Calculated properties

C$_2$H$_8$ONI (P$\bar{1}$) by r2SCAN+rVV10 → rms vibrational amplitude of I in the a direction at 298 K 0.180 Å, rms displacement u$_{rms}$ of I along [010] at T = 298 K 0.176 Å, r.m.s. amplitude of thermal vibration of I along the c-axis at T = 298 K 0.184 Å